First-principles data

* (010)-oriented copper germanate surface (P2_1/c), 6.8 Å slab: PBEsol maximum site-projected spin moment 0.575 μB
* RbNiInCl6 (P312): r²SCAN maximum site-projected spin moment 1.624 μB